With r²SCAN, we obtain for Cs2SbOF5 [I4mm, no. 107] a mass density of 4.216 g/cm^3, an avg. NN distance rNN of 2.205 angstrom, a unit-cell edge length a of 6.330 angstrom and a mean Sb-site bond distance (CN = 6) of 1.932 angstrom.

Calculations on HfW3C2As2 [P3m1, no. 156] with r²SCAN yield a mass density of 13.39 g/cm^3, an avg. NN distance rNN of 2.297 angstrom, a unit-cell edge length a of 3.329 angstrom, a c lattice constant of 11.68 angstrom and a mean W-site bond distance (CN = 3) of 2.170 angstrom.

With r²SCAN, we obtain for InAg3 [Pmmm, no. 47] a mass density of 9.828 g/cm^3, an avg. NN distance rNN of 2.917 angstrom, a unit-cell edge length a of 3.014 angstrom, a unit-cell parameter b of 4.128 angstrom, a c lattice constant of 5.956 angstrom and a mean In-site bond distance (CN = 12) of 2.987 angstrom.

With GGA-PBEsol, we obtain for LaOF [P4/nmm, no. 129] a mass density of 6.943 g/cm^3, an avg. NN distance rNN of 2.392 angstrom, a unit-cell edge length a of 3.612 angstrom, a c lattice constant of 6.377 angstrom and a mean La-site bond distance (CN = 9) of 2.534 angstrom. Experiment gives it a = 4.091, c = 5.836 Å (β). Experiment gives LaOF (CaF2 type, Fm-3m) a density of 6 g/cm³ (X-ray density from lattice constants, X-ray diffraction).

With GGA-PBEsol, we obtain for V3MoSi2Ge2 [Pmm2, no. 25] a mass density of 6.750 g/cm^3, an avg. NN distance rNN of 2.531 angstrom, a unit-cell edge length a of 2.973 angstrom, a unit-cell parameter b of 7.715 angstrom, a c lattice constant of 4.828 angstrom and a mean V-site bond distance (CN = 12) of 2.710 angstrom.

With r²SCAN, we obtain for BeZn2CdTe4 [P-42m, no. 111] a mass density of 5.544 g/cm^3, an avg. NN distance rNN of 2.574 angstrom, a unit-cell edge length a of 6.136 angstrom, a c lattice constant of 6.067 angstrom and a mean Cd-site bond distance (CN = 4) of 2.786 angstrom.

Calculations on BaSi [Imma] with GGA-PBEsol yield a mass density of 4.971 g/cm^3, an avg. NN distance rNN of 2.895 angstrom, a unit-cell edge length a of 3.915 angstrom, a unit-cell parameter b of 5.171 angstrom, a c lattice constant of 10.92 angstrom and a mean Si-site bond distance (CN = 2) of 2.431 angstrom. Experiment gives BaSi (Cmcm) a density of 4.433 g/cm³ (X-ray).

With r²SCAN, we obtain for SrTiPt [P4/nmm] a mass density of 7.345 g/cm^3, an avg. NN distance rNN of 2.854 angstrom, a unit-cell edge length a of 4.499 angstrom, a c lattice constant of 7.385 angstrom and a mean Ti-site bond distance (CN = 4) of 2.565 angstrom.

Calculations on Nb2Ru4Mo3 [P-3m1, no. 164] with r²SCAN yield a mass density of 10.49 g/cm^3, an avg. NN distance rNN of 2.582 angstrom, a unit-cell edge length a of 4.424 angstrom, a c lattice constant of 8.201 angstrom and a mean Ru-site bond distance (CN = 8) of 2.752 angstrom.

With r²SCAN+rVV10, we obtain for ScInSb2Se6 [R3m, no. 160] a mass density of 5.583 g/cm^3, an avg. NN distance rNN of 2.748 angstrom, a unit-cell edge length a of 3.964 angstrom, a c lattice constant of 57.51 angstrom and an average distance from the Se site to the atoms in its nearest-neighbour shell of 2.828 angstrom.

With r²SCAN, we obtain for Sr2Sb5As [Cm, no. 8] a mass density of 5.426 g/cm^3, an avg. NN distance rNN of 2.869 angstrom, a unit-cell edge length a of 12.76 angstrom, a unit-cell parameter b of 8.645 angstrom, a c lattice constant of 5.185 angstrom and a lattice parameter β (conventional cell) of 113.2 deg.

With r²SCAN, we obtain for Ag3SbO4 [P-43n, no. 218] (uniaxial strain ∥ [110]: +2%) a mass density of 6.844 g/cm^3, an avg. NN distance rNN of 2.059 angstrom, a distance from antimony to the closest atom in its first coordination shell of 1.893 angstrom, a longest Sb–X distance (X = first-shell neighbor) of 1.902 angstrom and an average lateral strain of -0.866 %.